Computed values

At the RPBE on rescaled PBEsol geometries level, a kink in the step along [011] on the (100) surface of Ag (space group Fm-3m) (unreconstructed, from the vicinal (29 -5 3) surface with kinks 11.5 Å apart and terraces 10.4 Å wide) (remark: the same calculation in r2SCAN+rVV10 missed its lab check; not converged with the slab's thickness or the k-mesh) shows an average thermal kink spacing estimated at 25 °C for non-interacting kinks of 6.1 nm and an average thermal kink spacing estimated at 200 °C for non-interacting kinks of 1.8 nm.
According to r2SCAN on r2SCAN+rVV10 geometries, a surface O atom (bonded to O and 3 Ti; 1.8 Å below the adsorbate-free surface's top heavy atom) beside reacted F2 (split into 2 × F (on Ti)) on (001)-oriented anatase TiO<sub>2</sub> after surface hydroxylation (4.7 × 10¹⁴ terminal OH groups/cm²) (at a coverage of 0.78/nm²) (remark: the real surface's full reconstruction is left out; other products may be lower; less sure, as electrons probably drifted into a level that the hole pulls down) has a net Bader charge of the core-ionized oxygen atom, core-hole charge included of -0.37 e.
According to dielectric-dependent range-separated hybrid r2SCAN, Sn-site Al in free-standing SnO single layer (remark: the same atoms are lower as another defect; such values missed their lab check) has a (−/0) level relative to the valence band maximum of 3.69 eV, a (−/0) level's depth below the conduction band minimum of 1.93 eV and an absolute (0/-1) transition level (vacuum level = 0) of -3.36 eV.
At the PBEsol level, a single Hf adatom at a close-packed step of Cu(100) (remark: the adatom is metastable, as it's lower once it enters or rearranges the surface) shows an energy change on moving from the terrace to the foot of the step of -0.852 eV.
At the RPBE//rev-vdW-DF2 level, Cp adsorbed on Si-terminated HfSi(210) (axes b < c < a) (remark: the same calculation in rev-vdW-DF2 missed its lab check) shows a ΔE<sub>form</sub> (ref. CH<sub>4</sub>(g) and H<sub>2</sub>(g)) of 5.88 eV.
At the rev-vdW-DF2 level, atomic H adsorbed on Si-terminated CoSi2(111) precovered with 2.7 Me-amd per nm² (1.49 nm² cell, Me-amd: N,N'-dimethylacetamidinate) (remark: this method missed its lab check on clean surfaces; the layer rearranges into a lower form than its reference) shows a ΔE<sub>f</sub> (vs. H<sub>2</sub>(g)) of -0.30 eV.
At the PBEsol on HSE06 geometries level, the (C<sub>O</sub> + La<sub>Hf</sub>) complex in monoclinic HfO<sub>2</sub> (space group P2<sub>1</sub>/c) (charge -2, spin 1/2, on the O site with 4 Hf at a mean 2.20 Å, about C1 symmetry, nucleus: O with 4 Hf at 2.09 to 2.34 Å, 2.65 Å from the atom with the most spin) shows an a<sub>iso</sub>(¹⁷O) of -17.5 MHz, an A<sub>dip</sub>(¹⁷O) (A∥ = A<sub>iso</sub> + 2A_dip) of -5.18 MHz and a net spin within the atom's Voronoi cell of 0.037 electrons.
According to r2SCAN, the (N<sub>O</sub> + N<sub>O</sub>) complex in rutile GeO<sub>2</sub> (charge -1, C1 symmetry, local vibrational mode: the 2nd highest of 2, mainly a stretch of Ge-N) (remark: may lie within the host's longitudinal optical band) has a mode kinetic energy fraction on the defect N with the longer nearest-neighbor N–Ge distance of 0.66, a fraction of the mode's kinetic energy on a nearby O atom of 0.18, a fractional contribution to the mode's kinetic energy from the defect nitrogen atom whose nearest germanium neighbour is closer of 0.03 and an inclination of the vibrational motion to the crystallographic c direction for the defect nitrogen whose closest germanium is farther away of 88 deg.
At the rev-vdW-DF2 level, breakdown of CH<sub>3</sub>OH* into CH<sub>3</sub>* and OH* on an Ru(0001) surface carrying a preadsorbed O layer of 5.9 atoms per nm² (A = 1.02 nm²) shows a d(C–O) at the transition state for the bond being cleaved of 2.13 Å, a ν<sub>imag</sub> of the transition state (magnitude, slab frozen) of 513 cm^-1, a total net Bader charge of the adsorbed species in the TS geometry of -0.16 e and a zero-point energy correction to the forward activation energy of -0.16 eV.
According to RPBE//rev-vdW-DF2, an adlayer of Cp on Si/Ti-terminated C54-TiSi2(131) (axes a < b < c) (A = 1.84 nm²) (remark: not checked against measurements) has an average formation energy per adsorbate with respect to CH<sub>4</sub> and H<sub>2</sub> gases, 0.5 adsorbates/nm² of 5.39 eV, an average formation energy per adsorbate with respect to CH<sub>4</sub> and H<sub>2</sub> gases, 1.1 adsorbates/nm² of 5.40 eV, an average formation energy per adsorbate with respect to CH<sub>4</sub> and H<sub>2</sub> gases, 1.6 adsorbates/nm² of 5.51 eV, an average formation energy per adsorbate with respect to CH<sub>4</sub> and H<sub>2</sub> gases, 2.2 adsorbates/nm² of 5.75 eV, an average formation energy per adsorbate with respect to CH<sub>4</sub> and H<sub>2</sub> gases, 2.7 adsorbates/nm² of 6.10 eV and an average formation energy per adsorbate with respect to CH<sub>4</sub> and H<sub>2</sub> gases, 3.3 adsorbates/nm² of 6.35 eV.
At the r2SCAN level, a Zn atom (neighbours O at 1.93, 1.94 and 2.00 Å; H at 1.69 Å; nearest metal Ga at 2.90 Å; 1.69 Å from the defect) at interstitial H (charge -1; as H on metal; nearest metals Zn at 1.7 Å, Ga at 1.8 Å, Ga at 2.7 Å, Zn at 2.8 Å and Zn at 3.0 Å) in amorphous Ga-Zn oxide (Ga:Zn = 1:2) (remark: such values missed their lab check; a learned potential made the glass; usually not the lowest form at this charge; includes a lasting rearrangement of the glass) shows an electric quadrupole interaction constant C_Q(⁶⁷Zn) of 12.4 MHz and an EFG asymmetry parameter η of 0.80.
According to PBEsol, the band of the rock of CH2 bonded to C and N (mixed with the rock of CH3 bonded to C; rock of CH3 bonded to N; the higher in wavenumber of 2 such; one mode per cell) at the reacting site before the step O-H* + (O)2Hf(NEtMe)2* → (O)3Hf(NEtMe)* + HNEtMe (earlier: Hf(NEtMe)4 binds at O-H and loses NEtMe as HNEtMe, then the grafted group loses NEtMe as HNEtMe to another O-H) on OH-terminated amorphous SiO<sub>2</sub> (4.1 OH nm⁻²) (simulation cell of 1.5 nm²) (remark: not checked against measurements; one small patch, and a learned potential made the glass) has an integrated IR absorption intensity per cell, polarised along the surface normal of 0.1 km/mol.